Simulation summary

r2SCAN gives Pd8N in Fm-3m a volume per atom of 14 Å³ per atom. r2SCAN predicts that CsRu2S2 in I4/mmm has a volume per atom of 22 Å³ per atom.